| formula | space group | case | method | result | lab value |
|---|---|---|---|---|---|
| Fe2Mn2Sr2Ba2O9 | P4/mmm, #123 | - | DFT (r2SCAN) | magnetic moment 0.00 Bohr magnetons per atom | - |
| NaIn4Br5 | Immm | - | r2SCAN+rVV10 | mean atomic volume 30.4 Å^3/atom | - |
| CsGeIBr2 | P4/mmm, #123 | - | r2SCAN+rVV10 | magnetic moment 0.00 Bohr magnetons per atom | - |
| Li5PSe | P4/mmm, #123 | - | DFT (r2SCAN) | ΔE_f -1.01 eV per atom | - |
| K2RuO4 | C2/m | - | DFT (r2SCAN) | largest site-resolved magnetic moment 0.80 μ_B; saturation magnetisation μ_0M_s 0.00 T; FM stabilisation energy against the most favourable competing order -8.5 meV per magnetic atom | - |
| PbBPO5 | P3121 | - | hybrid DFT (HSE06) | magnetic moment 0.00 Bohr magnetons per atom | - |
| Cd2AgCsP2 | C2/m, #12 | - | r2SCAN+rVV10 | ΔE_f -0.25 eV per atom | - |
| AgNaCl4 | P-1, #2 | - | r2SCAN+rVV10 | theoretical smallest valence-to-conduction band separation at the same k-point 0.84 eV | - |
| AuLu2KO4 | P-3m1, #164 | - | DFT (r2SCAN) | density 8.76 g/cc; energy above the lowest-energy combination of other phases 57 meV/atom; cohesive energy per atom 5.75 eV per atom | - |
| TcMoO5 | P4/n, #85 | - | r2SCAN+U | theoretical band gap E_g 0.00 eV | - |
| Na2AcCmPo4 | P2/m, #10 | - | DFT (r2SCAN) | theoretical smallest valence-to-conduction band separation at the same k-point 1.73 eV | - |
| ThBiGdO2 | Cmcm, #63 | - | DFT (r2SCAN) | mean atomic volume 20.6 Å^3/atom | - |
| BeNiFe3Si3 | R3, #146 | NM calculation | DFT (r2SCAN) | density 6.39 g/cc; cohesive energy per atom 4.78 eV per atom; D(E_F) 0.304 per eV per atom | - |
| SrIn2S4 | Cccm | - | DFT (PBE) | density 3.93 g/cc; energy above the lowest-energy combination of other phases 15 meV/atom; cohesive energy per atom 3.69 eV per atom | - |
| ScAgSn | Ima2 | - | DFT (r2SCAN) | density 7.07 g/cc; energy above the lowest-energy combination of other phases 9 meV/atom; cohesive energy per atom 3.88 eV per atom; D(E_F) 0.19 per eV per atom | - |
| TaFeMn2O6 | P1, #1 | element: Mn | PBEsol+U+V (U and V by linear response) | PBEsol+U+V max. site moment 4.12 μ_B | - |
| Tl5AsS4 | Cm | - | r2SCAN+rVV10 | density 7.01 g/cc; energy above the lowest-energy combination of other phases 41 meV/atom; cohesive energy per atom 3.07 eV per atom | - |
| As2O3 | R3m, #160 | - | r2SCAN+D4 | density 3.65 g/cc; energy above the lowest-energy combination of other phases 73 meV/atom | As2O3 (arsenolite, Fd-3m): density 3.865 g/cm³ (X-ray density) |
| HfMoTe2S2 | P3m1 | - | DFT (r2SCAN) | minimum directional plasma frequency 0.03 eV; highest Drude plasma frequency along any direction 0.43 eV; Fermi velocity (RMS average) 1.38 10⁵ m/s; product of bulk resistivity and electron mean free path 606.5 10⁻¹⁶ Ω m²; minimum ρλ over the transport axes 406.3 10⁻¹⁶ Ω m²; transport spin polarisation P_t (negative for minority spin) 0.0 % | - |
| Pt2PrNa | Fm-3m, #225 | - | DFT (r2SCAN) | ΔE_f -0.71 eV per atom | - |
| Li5O3F | P3m1, #156 | - | r2SCANh | mean atomic volume 8.7 Å^3/atom | - |
| MnV4O5 | Immm | - | r2SCAN+U | largest site-resolved magnetic moment 4.19 μ_B; saturation magnetisation μ_0M_s 0.00 T; FM stabilisation energy against the most favourable competing order -252 meV per magnetic atom | - |
| MgPSe3 | R-3 | - | hybrid DFT (HSE06) | theoretical band gap E_g 3.01 eV | - |
| HgF2 | P-3m1 | - | r2SCAN+D4 | density 9.10 g/cc; energy above the lowest-energy combination of other phases 97 meV/atom | - |